Computed values

- 2H-WSe2, interstitial Cr atom, best-case growth conditions for incorporation, μ_Cr = -0.73 eV with the elemental standard state as zero: r²SCAN+rVV10 with HSE06 band edges (remark: a lower state may be missing; not checked against measurements) E_f(q = +2, E_F = E_VBM) 1.88 eV, E_f(q = +1, E_F = E_VBM) 1.93 eV, formation energy for E_F in the middle of the band gap 2.69 eV
- the reaction CH3C(CH)(O)O* → CH3C(O)O* + CH* on Ru(10-11): r²SCAN+rVV10//rev-vdW-DF2 (remark: the same calculation in rev-vdW-DF2 missed its lab check) activation energy from the adsorbed reactant 0.22 eV
- gas-phase dissociative ionization e⁻ + Co(NMe2) → Co⁺ + NMe2 + 2 e⁻: ωB97M-V//ωB97X-D3(BJ) (remark: not checked against measurements; a ground state's spin is unsure; spin-contaminated) 0 K thermochemical limit for the reaction 9.67 eV
- surface-bound SiH3SiH on IrSi (011) in the b < a < c axis setting, Si-terminated: r²SCAN+rVV10//rev-vdW-DF2 (remark: the same calculation in rev-vdW-DF2 missed its lab check; some starts fell apart, so it may be short-lived) ΔE_form (ref. SiH4(g) and H2(g)) -1.62 eV